Simulation summary

compound; space group; method; result
CsCuThTe3; Cmcm; r²SCAN; "volumetric mass density 6.03 g/cm³; signed distance to the hull of all other phases (positive above) -52 meV atom⁻¹; cohesive energy Ec 4.10 eV/atom"
Pd2GaAl; P21; r²SCAN; "volumetric mass density 8.84 g/cm³; signed distance to the hull of all other phases (positive above) 3 meV atom⁻¹; cohesive energy Ec 4.45 eV/atom; DOS at the Fermi level 0.25 per eV per atom"
HgI2O2Pb2; C2/m; r²SCAN+rVV10; "volumetric mass density 8.34 g/cm³; signed distance to the hull of all other phases (positive above) -36 meV atom⁻¹; cohesive energy Ec 3.13 eV/atom"
GdMg3; Fm-3m; r²SCAN; "volumetric mass density 3.87 g/cm³; cohesive energy Ec 2.39 eV/atom; DOS at the Fermi level 0.36 per eV per atom"